Calculated properties

a (1 0 0)-oriented WCo₃ surface [Pmmn] (WCo₃-terminated, with WCo₃ beneath) was studied in r²SCAN, where its magnetic moment within the atomic spheres of the uppermost Co atoms equals 1.53 Bohr magnetons. Within r²SCAN, the (10-11) surface of SnV2O6 [P-31m] (ending in O over O and V) is found to have a magnetic moment within the atomic spheres of the uppermost V atoms of 0.55 Bohr magnetons.